- bare (111)-oriented rhodium surface, surface Rh atom (bonded to H and 9 Rh, and to Si of the adsorbate; 0.1 Å above the adsorbate-free surface's top heavy atom; one of 3 alike) beside reacted SiH3(NiPr2) (split into C6H14NSi (on Rh) and 3 × H (on Rh)), surface coverage 1.01 nm⁻²: r2SCAN ΔSCF on r2SCAN+rVV10 geometries (remark: its lab check passed, but had no case like this; other products may be lower) Rh 3d5/2 BE (vs. EF, one-point calibration to experiment) 307.02 eV, EB(Rh 3d5/2) − EB(substrate Rh 3d5/2) -0.20 eV, Rh 3d5/2 BE shift from the substrate line (initial-state part only) -0.45 eV, final-state contribution to the Rh 3d5/2 core-level shift relative to the substrate peak 0.25 eV